Computed values

When one H2O molecule in CaMgSi$_{2}$O$_{6}$ glass (at rest in the deepest energy well of a single cell, centered 2.38 Å from the closest atom of the undisturbed matrix, with a closest contact of 1.68 Å between H and O) is calculated with r²SCAN+rVV10 (remark: a learned potential made the glass; bonds of the glass change; for the intact gas, which may also react with the glass), the 7th highest harmonic normal-mode frequency of the gas species with the glass network fixed is 310 cm-1, the 8th highest harmonic normal-mode frequency of the gas species with the glass network fixed is 180 cm-1 and the 9th highest harmonic normal-mode frequency of the gas species with the glass network fixed is 130 cm-1.
We ran r²SCAN+rVV10 on one Ne atom in Al$_{3}$O$_{3}$N glass (at one cell's bottleneck, in a ring of 5 Al, 1 N and 4 O atoms, centred 1.8 Å from the nearest atom of the undisturbed glass, closest contact Ne to O 2.22 Å, at the transition state) (remark: a learned potential made the glass; bonds of the glass change) and found that its guest harm. vib. freq. (highest, glass fixed) is 410 cm-1 and its ω$_{harm}$ of the guest (2nd highest mode, fixed host) is 290 cm-1.
When one triplet O2 molecule in La$_{2}$Si$_{2}$O$_{7}$ glass (at one cell's bottleneck, in a ring of 4 La and 4 O atoms, centred 1.38 Å from the nearest atom of the undisturbed glass, closest contact O to O 2.40 Å, at the transition state) is calculated with r²SCAN+rVV10 (remark: a learned potential made the glass; bonds of the glass change; the search can miss sites where the gas takes an electron or reacts), the guest harm. vib. freq. (highest, glass fixed) is 1420 cm-1, the ω$_{harm}$ of the guest (2nd highest mode, fixed host) is 310 cm-1, the ω$_{harm}$ of the guest (3rd highest mode, fixed host) is 260 cm-1, the 4th highest harmonic normal-mode frequency of the gas species with the glass network fixed is 210 cm-1 and the 5th highest harmonic normal-mode frequency of the gas species with the glass network fixed is 190 cm-1.
When one H2 molecule in GeO$_{2}$ glass (at one cell's bottleneck, in a ring of 9 Ge and 9 O atoms, centred 2 Å from the nearest atom of the undisturbed glass, closest contact H to O 2.09 Å, at the transition state) is calculated with r²SCAN+rVV10 (remark: a learned potential made the glass), the guest harm. vib. freq. (highest, glass fixed) is 4330 cm-1, the ω$_{harm}$ of the guest (2nd highest mode, fixed host) is 840 cm-1, the ω$_{harm}$ of the guest (3rd highest mode, fixed host) is 690 cm-1, the 4th highest harmonic normal-mode frequency of the gas species with the glass network fixed is 490 cm-1 and the 5th highest harmonic normal-mode frequency of the gas species with the glass network fixed is 450 cm-1.